Q: What does DFT-LDA give for Zr₃Si₃N₈ (Pm) (remark: doubtful)?
A: The mean electron effective mass is 1.02 electron masses.

Q: What does PET-MAD-S 1.6+D3(BJ) (machine-learned potential) give for Bi₂Sb₄Se₂Te₇ (Cm)?
A: The volume is 32.2 Å³ per atom.

Task: estimate the DFT (PBEsol) result for molybdenum diarsenide (C2/m) (shear strain of +5.4% between the [001] and [010] directions).
Answer: theoretical band gap 0.00 eV
In experiments on unstrained MoAs2 (C2/m), the band gap is 0 eV (a metal, no gap).

Q: What does vdW-DF-C09 give for ordered Cd₀.₈Hg₀.₂Te (Cm)?
A: The volume is 33.9 Å³ per atom.